Compound	Symmetry	Method	ΔHf [eV per atom]
Sc2GeO5	No. 15	DFT (r2SCAN)	-3.12
Mg4Sn4O11	P1	DFT (r2SCAN)	-2.17
AlInCu2Se2S2	No. 1	r2SCAN+rVV10	-0.72
Ca2MgTeO6	P21/c	r2SCAN+rVV10	-2.62
BiSrO2Cl	No. 63	r2SCAN+rVV10	-2.29
GdLiTe2	No. 166	DFT (r2SCAN)	-1.51
Ag2BaTe2	No. 62	DFT (r2SCAN)	-0.93
MoZr3C4	No. 221	DFT (r2SCAN)	-0.67